compound, system, theory, remark, "d_Si-Ge (new bond, final state) [Å]", "d_Cl-Si (new bond, final state) [Å]"
"otherwise H-covered Si0.5Ge0.5(001)-2×1, strained to the lattice of Si (−2.0%)", "reaction SiHCl3(g) → SiHCl2* + Cl* (dissociative adsorption; SiHCl2 goes to the Ge atom and Cl to the Si atom) at the two atoms of one dimer (bare Si and bare Ge), 2.36 nm² cell", r2SCAN+rVV10, one random arrangement of the alloy, 2.37, 2.08